Simulation summary

r2SCAN+U gives Mg14MnTiO16 (#47) an electron density of states mass of 0.37 m_e, an effective density of conduction states at 300 K of 5.6e+18 per cm³, a distance to the next conduction band of its spin of 0.33 eV, a hole mass of 21 m_e, a hole density of states mass of 16 m_e and an effective density of valence states at 300 K of 1.6e+21 per cm³.
r2SCAN+rVV10 predicts that Rb2Li2PaS4 (#12) has an electron mass (along b) of 3.0 m_e and an electron mass (along c) of 9.4 m_e.
r2SCAN+rVV10 predicts that Cs4AgAuSb2 (#12) has a nearest neighbours (Au–Sb) of 2.66 Å, a nearest neighbours (Ag–Sb) of 2.68 Å and a nearest neighbours (Cs–Au) of 3.78 Å.
r2SCAN predicts that Mg4P2O (#139) has an electron effective mass of 0.34 m_e.
r2SCAN gives ScPdIn2 (#139) an electrons per atom (filled shells, Sc 3d) of 1.9, a band centre from the Fermi level (filled shells, Sc 3d) of -1.93 eV, an electrons per atom (filled shells, Pd 4d) of 9.3, a band centre from the Fermi level (filled shells, Pd 4d) of -3.30 eV, an electrons per atom (filled shells, In 5s) of 1.1 and a band centre from the Fermi level (filled shells, In 5s) of -5.68 eV.
r2SCAN predicts that La3NiGa3Sn2 (#189) has a mean Bader charge (La) of 1.36 e, a mean Bader charge (Ni) of -0.69 e, a mean Bader charge (Ga) of -0.35 e and a mean Bader charge (Sn) of -1.16 e.
r2SCAN predicts that La3Cu4Ga2 (#12) has a width of hyperbolic range of 0.00 eV and a mean interband ε2 from 800 to 2500 nm of 45.
r2SCAN gives Mn3GaN (#221) a mean Bader charge (Mn) of 0.77 e, a mean Bader charge (Ga) of -0.64 e and a mean Bader charge (N) of -1.67 e.
r2SCAN gives K2Dy4Cu4Se9 (#12) a hole mass (along b) of 0.33 m_e, a hole mass (at 11° from c) of 1.6 m_e and a hole mass (at 11° from the normal to the bc plane) of 2.9 m_e.
r2SCAN gives CaSc2Zn9 (#166) an elastic constant (C11) of 147 GPa, an elastic constant (C12) of 47.5 GPa, an elastic constant (C13) of 46.1 GPa, an elastic constant (C33) of 171 GPa, an elastic constant (C44) of 50.8 GPa and an elastic constant (C14) of -0.9 GPa.
r2SCAN predicts that InGaRhS4 (Imma) has a bulk modulus of 79 GPa.
r2SCAN+U gives Ti2VO2(PO4)2 (#14) a hole mass (at 11° from a) of 30 m_e and a hole mass (along b) of 31 m_e.
r2SCAN gives CsEuF3 (Pm-3m) a colour CIELAB (L*) of 34, a colour CIELAB (a*) of 2, a colour CIELAB (b*) of 24 and a colour CIELAB (C*) of 25.
r2SCAN predicts that Ni5Al (#12) has a mean Bader charge (Ni) of -0.41 e and a mean Bader charge (Al) of 2.06 e.
r2SCAN predicts that MgAg4 (Immm) has a mean Bader basin volume (Mg) of 6.3 Å³ and a mean Bader basin volume (Ag) of 20.3 Å³.
r2SCAN predicts that Ti6GaC4 (#63) has an absorption of a small sphere in water (400 to 700 nm) of 12 μm²/μm³ and an absorption of a small sphere in water (700 to 1350 nm) of 5.4 μm²/μm³.
r2SCAN predicts that Cs2KAm2Si4O14 (#65) has a formation energy of -2.82 eV/atom.
r2SCAN predicts that CaAg2Sb2 (Cmcm) has a volume of 24.3 Å³/atom.
r2SCAN+rVV10 gives C13H9N3O5 (#4) an electron density of states mass of 6.1 m_e, an effective density of conduction states at 300 K of 3.8e+20 per cm³, a distance to the next conduction band of 0.00 eV, a hole mass of 20 m_e, a hole density of states mass of 11 m_e and an effective density of valence states at 300 K of 9.7e+20 per cm³.
r2SCAN gives ZrTiCSe (P63mc) a resistivity times mean free path along worst axis of 53.5 ×10⁻¹⁶ Ω m².
r2SCAN gives CaMgSi2 (#62) an elastic constant (C44) of 36.0 GPa, an elastic constant (C55) of 42.3 GPa and an elastic constant (C66) of 45.2 GPa.
r2SCAN predicts that Ca2IrC2 (P-3m1) has a bulk modulus of 84 GPa.
r2SCAN+rVV10 gives NaH2SI (#51) a field gradient Vzz (Na) of -0.119 ×10²¹ V/m², a field gradient's asymmetry (Na) of 0.89, a quadrupole coupling size (Na) of 0.300 MHz, a highest NQR line (Na) of 0.168 MHz, a field gradient Vzz (H) of 1.98 ×10²¹ V/m² and a field gradient's asymmetry (H) of 0.15.
r2SCAN gives Sr2ZnIn4Ga3 (P-4m2) a states at the Fermi level per eV per atom of its element (Sr 4d) of 0.23, a states at the Fermi level per eV per atom of its element (Zn 3d) of 0.007, a states at the Fermi level per eV per atom of its element (In 5s) of 0.058, a states at the Fermi level per eV per atom of its element (In 5p) of 0.23, a states at the Fermi level per eV per atom of its element (Ga 4s) of 0.034 and a states at the Fermi level per eV per atom of its element (Ga 4p) of 0.22.
r2SCAN+rVV10 predicts that PdGe4 (P4/nbm) has a quadrupole coupling size (Ge) of 33.0 MHz and a highest NQR line (Ge) of 5.49 MHz.
r2SCAN predicts that PaCuGeO (#129) has an interband ε2 (3 eV) of 6.9 and an interband ε2 (5 eV) of 6.8.
r2SCAN predicts that NaGaSiO4 (#173) has a mean Bader basin volume (Na) of 9.0 Å³, a mean Bader basin volume (Ga) of 8.7 Å³, a mean Bader basin volume (Si) of 2.8 Å³ and a mean Bader basin volume (O) of 17.5 Å³.
r2SCAN predicts that Ta4NbGeB2 (#140) has a bulk modulus of 245 GPa.
r2SCAN gives SrMgIrO6 (#149) a width of hyperbolic range of 0.17 eV and a mean interband ε2 from 800 to 2500 nm of 3.3.
r2SCAN+rVV10 predicts that BaCeP2 (R-3m) has a formation energy of -1.45 eV/atom.
HSE06 gives Cs3Al2Bi3 (P21/m) a computed band gap of 1.06 eV.
r2SCAN predicts that CrVMo2O6 (#146) has a mean spins with what they induce (Cr) of 2.85 μB and a mean spins with what they induce (V) of 1.89 μB.